First-principles data

With HISS, we obtain for ScTi<sub>3</sub>In<sub>3</sub>(0001) surface (space group P6<sub>3</sub>/m) (slab thickness = 7.0 Å) a density of states within about 0.2 eV of the Fermi level of 0.740 states/eV per atom.
With hybrid DFT (HSE06), we obtain for LaAuGe(11-20) surface (space group P-6m2) (slab thickness = 6.6 Å) a density of states within about 0.2 eV of the Fermi level of 0.398 states/eV per atom.